r²SCAN predicts that the (100) surface of Mo2CoB2 [Immm] (7.9 Å film) (remark: doubtful: the cells may differ in a second way, such as a distortion that only some of them made, so their differences needn't come from the stated change) has an average DOS within approximately ±0.2 eV of the Fermi level of 0.676 states/eV per atom.